Crystal; Space group; System; Functional; Result
TaOBr3; P21/m; -; r²SCAN; "density 4.75 g/cm3; energy above the convex hull of competing phases 34 meV/atom; cohesive energy (E_coh) 4.59 eV/atom"
La2Ta3O8S2; Pnnm; -; r²SCAN; "density 7.51 g/cm3; energy above the convex hull of competing phases -15 meV/atom; cohesive energy (E_coh) 7.12 eV/atom"
LiMnF3; Pnma; -; r²SCAN+U; "density 3.92 g/cm3; energy above the convex hull of competing phases 19 meV/atom"
NaSrBr3; R3c; -; r²SCAN; "density 3.44 g/cm3; energy above the convex hull of competing phases 23 meV/atom; cohesive energy (E_coh) 3.52 eV/atom"
TiFe₂MnO₆; R3, rhombohedral; -; r²SCAN+U; "density 4.93 g/cm3; energy above the convex hull of competing phases 36 meV/atom"
Cs2GeICl3; Pnma; -; r²SCAN; "density 3.47 g/cm3; energy above the convex hull of competing phases 8 meV/atom; cohesive energy (E_coh) 3.09 eV/atom"
NbZr₆N₈; Amm2, orthorhombic; spin-unpolarized; r²SCAN; "density 6.67 g/cm3; cohesive energy (E_coh) 7.02 eV/atom; density of states at the Fermi level 0.205 per eV per atom"
ThBiLa₃SbHO₃; Pmm2, orthorhombic; -; r²SCAN; "density 7.88 g/cm3; energy above the convex hull of competing phases 31 meV/atom; cohesive energy (E_coh) 5.86 eV/atom"
ordered CdGe₀.₅Si₀.₅As₂; I4̄, tetragonal; -; r²SCAN+rVV10; "density 5.34 g/cm3; energy above the convex hull of competing phases 0 meV/atom; cohesive energy (E_coh) 3.13 eV/atom"
BeBaK₂I₄Br₂; Cmc2₁, orthorhombic; -; r²SCAN; "density 3.60 g/cm3; energy above the convex hull of competing phases 35 meV/atom; cohesive energy (E_coh) 3.16 eV/atom"
SrAs; P6̄2m, hexagonal; -; r²SCAN+rVV10; "density 4.42 g/cm3; energy above the convex hull of competing phases -22 meV/atom; cohesive energy (E_coh) 3.80 eV/atom"
Co₂CaO₄; P2/m, monoclinic; -; r²SCAN; "density 4.98 g/cm3; energy above the convex hull of competing phases 74 meV/atom; cohesive energy (E_coh) 5.14 eV/atom"
Bi2SnS4; Pnma; -; r²SCAN; "density 5.98 g/cm3; energy above the convex hull of competing phases 28 meV/atom; cohesive energy (E_coh) 3.20 eV/atom"
B₃O₂F₅; P2₁, monoclinic; -; r²SCAN; "density 2.30 g/cm3; energy above the convex hull of competing phases 4 meV/atom; cohesive energy (E_coh) 5.72 eV/atom"
Cd₂AgAsI₂; I4̄m2, tetragonal; -; r²SCAN; "density 5.34 g/cm3; energy above the convex hull of competing phases 73 meV/atom; cohesive energy (E_coh) 2.09 eV/atom"
HgCs₂Br₃Cl; Pnma, orthorhombic; -; r²SCAN+rVV10; "density 4.59 g/cm3; energy above the convex hull of competing phases 23 meV/atom; cohesive energy (E_coh) 2.65 eV/atom"
Nb₃LaO₆; P6̄2m, hexagonal; -; r²SCAN; "density 6.26 g/cm3; cohesive energy (E_coh) 7.02 eV/atom"
GaPt₂; I4/mmm, tetragonal; -; r²SCAN; "density 17.17 g/cm3; cohesive energy (E_coh) 5.21 eV/atom; density of states at the Fermi level 0.327 per eV per atom"
Sn₂Mg₇Sb₂; R3̄m, rhombohedral; -; r²SCAN+rVV10; "density 3.82 g/cm3; energy above the convex hull of competing phases 11 meV/atom; cohesive energy (E_coh) 2.65 eV/atom"
Sc4Hf2Si6O19N2; C2/m; -; r²SCAN; "density 4.48 g/cm3; energy above the convex hull of competing phases 52 meV/atom; cohesive energy (E_coh) 6.86 eV/atom"
WBeO₄; I4̄, tetragonal; -; r²SCAN+rVV10; "density 3.96 g/cm3; energy above the convex hull of competing phases 99 meV/atom; cohesive energy (E_coh) 6.39 eV/atom"
MoTaCN; Cm, monoclinic; -; r²SCAN; "density 11.85 g/cm3; cohesive energy (E_coh) 7.20 eV/atom; density of states at the Fermi level 0.118 per eV per atom"
MgZn2-type Re₂Sc; -; -; r²SCAN; "density 13.50 g/cm3; energy above the convex hull of competing phases -174 meV/atom; cohesive energy (E_coh) 6.65 eV/atom; density of states at the Fermi level 0.63 per eV per atom"
GaBe₃CuO₅; R3m, rhombohedral; -; r²SCAN; "density 4.75 g/cm3; energy above the convex hull of competing phases 46 meV/atom; cohesive energy (E_coh) 5.55 eV/atom"
MgCa₃B₈O₁₆; P2₁, monoclinic; -; r²SCAN; "density 3.33 g/cm3; energy above the convex hull of competing phases 42 meV/atom; cohesive energy (E_coh) 6.53 eV/atom"
Cu₃Pd₃NiH₃; I4mm, tetragonal; -; r²SCAN+rVV10; "density 9.89 g/cm3; energy above the convex hull of competing phases 46 meV/atom; cohesive energy (E_coh) 3.81 eV/atom; density of states at the Fermi level 0.27 per eV per atom"
NiRuSi4; P4/mmm; -; r²SCAN; "density 5.43 g/cm3; energy above the convex hull of competing phases 104 meV/atom; cohesive energy (E_coh) 5.29 eV/atom; density of states at the Fermi level 0.34 per eV per atom"
BeMgSi₂As₄; I4̄, tetragonal; -; r²SCAN; "density 3.82 g/cm3; energy above the convex hull of competing phases 47 meV/atom; cohesive energy (E_coh) 3.60 eV/atom"
GeRuSe; Pmn21; -; r²SCAN+rVV10; "density 8.15 g/cm3; energy above the convex hull of competing phases 36 meV/atom; cohesive energy (E_coh) 4.87 eV/atom"
BiIn₂Tl; P4/mmm, tetragonal; -; r²SCAN; "density 9.11 g/cm3; cohesive energy (E_coh) 2.26 eV/atom; density of states at the Fermi level 0.456 per eV per atom"
WThN₃; Pm3̄m, cubic; -; r²SCAN; "density 12.13 g/cm3; energy above the convex hull of competing phases 103 meV/atom; cohesive energy (E_coh) 6.87 eV/atom; density of states at the Fermi level 0.22 per eV per atom"
Nb₅Ti₂B; Cmcm, orthorhombic; -; GGA-PBEsol; "density 7.60 g/cm3; energy above the convex hull of competing phases 40 meV/atom; density of states at the Fermi level 1.34 per eV per atom"